{"formula": "hydroxylated α-cristobalite SiO2(101) (single silanols, 4.9 OH/nm²)", "case": "N atom (in C12H34N4Zr; bonded to H, 2 C and Zr; donating an H bond to O) of reacted Zr(NEtMe)4 (turned into C12H34N4Zr (with H2 from the slab, on O)), areal coverage of 0.61 per square nanometer", "xc": "PBEsol ΔSCF on r2SCAN+rVV10 geometries", "remark": "not checked against measurements; other products may be lower", "shift in nitrogen 1s binding energy from that of nitrogen bonded to 2 C and Zr in gaseous tetrakis(ethylmethylamino)zirconium [eV]": 2.10}